MnFeNi2 (No. 47) / r2SCAN meta-GGA (remark: doubtful: it includes the strain energy of another functional's geometry) / E_f: -0.07 eV per atom